DFT results

In the lab, BaFeSi4O10 (P4/ncc) shows a bulk modulus of 62 GPa (gillespite I (tetragonal), single crystal, isothermal, static compression). At the revPBE level, gillespite (BaFeSi₄O₁₀) shows an incompressibility of 76 GPa.